According to r2SCAN+rVV10 shifted to the HSE06 gap, C5H5Cs (Pnma) has a long-wavelength refractive index of 1.76, a high-frequency dielectric constant of 3.09, an index of refraction at 589 nm of 1.80, a long-wavelength birefringence of 0.107, a Δn at 589 nm of 0.118 and an Abbe coefficient of 28.

At the r2SCAN+U+rVV10 level, C₄H₆NiO₆ (P2₁/c) shows a mh* (DOS) of 4.4 m0, an effective density of states for holes at T = 300 K of 2.3e+20 per cm³ and a valence-band separation Ev1 − Ev2 within the VBM spin channel of 0.16 eV.